Calculated properties

compound & case & method & remark & result \\
\hline
amorphous oxide of Ga and Zn in the atomic ratio 1:2 & O atom (bonded to 1 Ga and 2 Zn; 3.02 Å from the defect) at interstitial H (charge -1; as a hydroxyl; nearest metals Zn at 2.3 Å, Zn at 2.4 Å, Zn at 2.6 Å, Zn at 2.7 Å and Ga at 3.0 Å) & LAK on r²SCAN geometries & such values missed their lab check; a learned potential made the glass; metals trap two of the electrons, and in HSE06 such forms are almost never as stable as charge +1; includes a lasting rearrangement of the glass; the sign means little, as η is near 1 & NQCC C_Q for ¹⁷O -4.16 MHz \\
amorphous phase of In-Ga-Zn-O with 2:1:2 cation stoichiometry & O atom (bonded to 2 In, 1 Ga and 1 Zn; to 3 In and 1 Ga without the defect; 3.30 Å from the defect) at an O vacancy with one H 3.2 Å away (charge -1; as H on metal; the missing O was bonded to 1 In, 1 Ga and 2 Zn; the metals nearest to the vacant site are Ga at 1.5 Å, In at 1.9 Å, Zn at 2.2 Å, In at 3.0 Å and In at 3.6 Å) & r²SCAN & such values missed their lab check; a learned potential made the glass; metals trap two of the electrons, and in HSE06 such forms are almost never as stable as charge +1 & NQCC C_Q for ¹⁷O 3.80 MHz; η (EFG) 0.44 \\
amorphous oxide of In and Ga in the atomic ratio 2:1 & O atom (bonded to 1 In and 2 Ga; 3.88 Å from the defect) at interstitial H (charge -1; as a hydroxyl; nearest metals Ga at 2.3 Å, Ga at 2.4 Å, In at 2.6 Å, In at 2.8 Å and Ga at 3.0 Å) & HSE06 on r²SCAN geometries & such values missed their lab check; a learned potential made the glass; it may ionize in a larger cell; metals trap two of the electrons, and in HSE06 such forms are almost never as stable as charge +1; includes a lasting rearrangement of the glass & NQCC C_Q for ¹⁷O 4.78 MHz \\
InGaZnO4 in the amorphous phase & O atom (bonded to 2 In and 1 Zn; 3.35 Å from the defect) at an O vacancy holding one H (charge -1; as H on metal; the missing O was bonded to 2 In and 2 Zn; nearest metals Zn at 1.8 Å, Zn at 2.0 Å, In at 2.1 Å, In at 2.6 Å and Zn at 3.8 Å) & LAK on r²SCAN geometries & such values missed their lab check; a learned potential made the glass; it may ionize in a larger cell; metals trap two of the electrons, and in HSE06 such forms are almost never as stable as charge +1 & NQCC C_Q for ¹⁷O 2.47 MHz \\